{"compound": "Cs₂SiH₆", "space_group": "Fm3̄m, No. 225", "system": "neutral cesium vacancy, 36-site supercell", "method": "mBEEF", "total spin magnetic moment of the cell [Bohr magnetons]": 0.999, "max. atomic spin moment m_s [Bohr magnetons]": 0.021}
{"compound": "MnNi₃", "space_group": "I4/mmm, No. 139", "system": "neutral manganese antisite on the nickel site (site 2 of 2), Mn-rich limit, 32-atom supercell", "method": "r2SCAN", "remark": "not the ground state; doubtful: the run may have ended in a false, metastable or unconverged electronic or spin state", "defect formation energy [eV]": -0.1}